Calculated properties

- orthorhombic TaV₃Mo₄ [No. 47]: r²SCAN formation energy from the elements -0.12 eV per atom
- Bi2Ti4O11 [C2/m]: GGA-PBEsol formation energy from the elements -2.60 eV per atom
- trigonal CdPbSSe [No. 156]: DFT-LDA formation energy from the elements -0.44 eV per atom
- SrZnPtO4 [P2/m]: r2SCAN+D3(BJ) formation energy from the elements -1.65 eV per atom
- trigonal KScS₂ [No. 164]: GGA-PBEsol formation energy from the elements -1.79 eV per atom
- rhombohedral CdSn₂As₂ [No. 166]: HSE (remark: doubtful: it includes the strain energy of another functional's geometry) formation energy from the elements -0.07 eV per atom
- cubic Hf₄Ge₃C [No. 221]: GGA-PBEsol formation energy from the elements -0.43 eV per atom
- tetragonal Pb₃CGe₂ [No. 119]: r2SCAN-L formation energy from the elements 0.72 eV per atom